First-principles data

With DFT (r2SCAN), we obtain for CaBiMgO2(AsO4) in Pnma an energy of formation of -2.20 eV/atom.